Computed values

* AlN(0001) with 75% of the surface Al atoms terminated by OH and 25% by H2O, after replacement of 9.0 OH/nm² with Br, periodic surface cell, 1.00 nm² in area: r²SCAN+rVV10 (remark: a rebuilt layer, which a real surface needn't reach; from a provisional projection; the polar slab has an unscreened field; the starting surface has a lower form) mean ICOHP of the intact back bonds to N before the modification (surface Al bonded to 1 Br of the added atoms) -5.60 eV, mean ICOHP of the intact back bonds to N after the modification (surface Al bonded to 1 Br of the added atoms) -5.48 eV